| formula | case | functional | remark | segregation energy at the most favorable segregation site, referenced to the lowest-energy bulk Rh site (negative means segregation is favorable) [eV] |
|---|---|---|---|---|
| Mg solute at the Σ9 (221)[1-10] STGB in fcc Rh | GB solute coverage = 1.15 atoms nm⁻² | DFT (PBEsol) | the same calculation in r2SCAN missed its lab check | -0.17 |